Calculated properties

1. Ir(CH2CHCH2)* dissociation to Ir* + CH2CHCH2* over Al/Ir-terminated IrAl(110): harmonic transition-state theory on RPBE//rev-vdW-DF2 (remark: DFT didn't follow the whole path) lg(k_fwd/s⁻¹) at 200 °C -6.6, lg(k_fwd/s⁻¹) at 300 °C -3.2, lg(k_fwd/s⁻¹) at 400 °C -0.9, log₁₀(k_−1/s⁻¹), reverse step, per site with θ = 1 for each reacting adsorbate, T = 300 °C 4.2
2. the reaction BHN(C(CH3)(NCH3))(CH3)* → BN(C(CH3)(NCH3))(CH3)* + H* on Ru(10-15): harmonic transition-state theory on optB88-vdW//rev-vdW-DF2 (remark: the same calculation in rev-vdW-DF2 missed its lab check on barriers; a bond is so stretched that an adsorbate may be little more than its pieces) lg(k_fwd/s⁻¹) at 200 °C 12.2, lg(k_fwd/s⁻¹) at 300 °C 12.2, lg(k_fwd/s⁻¹) at 400 °C 12.2
3. surface step TaBr5* + AlI2* → TaBr4* + AlBrI2* on the aluminum-terminated (110) face of Al3Ta: harmonic transition-state theory on optB88-vdW//rev-vdW-DF2 (remark: the same calculation in rev-vdW-DF2 missed its lab check on barriers; close to its periodic image, so may depend on the cell's size) base-10 logarithm of the per-site forward rate constant in s⁻¹ at 200 °C and unit coverages 12.7, base-10 logarithm of the per-site forward rate constant in s⁻¹ at 300 °C and unit coverages 12.6, base-10 logarithm of the per-site forward rate constant in s⁻¹ at 400 °C and unit coverages 12.6, log₁₀(k_−1/s⁻¹), reverse step, per site with θ = 1 for each reacting adsorbate, T = 300 °C -0.3
4. the reaction MoO2I2* → MoO2I* + I* on Mo(110) precovered with 10.7 O per nm², 1.12 nm² cell: harmonic transition-state theory on optB88-vdW//rev-vdW-DF2 (remark: the same calculation in rev-vdW-DF2 missed its lab check on clean surfaces' barriers; the layer rearranges into a higher form than its reference, and a lower one may exist; it may split as it lands; the layer has a lower arrangement that the search missed; the barrier may be far too high, as the path may not begin at the reactant's lowest pose; no saddle was found on the path) lg(k_fwd/s⁻¹) at 200 °C 8.7, lg(k_fwd/s⁻¹) at 300 °C 9.6, lg(k_fwd/s⁻¹) at 400 °C 10.2